Simulation summary

Within r²SCAN+rVV10, CrFeRbTe3 [P21/m] is found to have a plasma frequency of 1.05 eV, an rms Fermi velocity ⟨v_F²⟩^(1/2) of 2.47 ×10⁵ m/s, a ρ0 × λ of 123 ×10⁻¹⁶ Ω m², a minimum plasma energy ħω_p of 0.34 eV, a maximum plasma frequency of 1.29 eV and a ρλ along the most favorable axis of 83.3 ×10⁻¹⁶ Ω m².

Mn2FeSi [F-43m] was studied in r²SCAN, where its reflectance dip wavelength equals 460 nm and its dip reflectivity R_dip equals 49 %.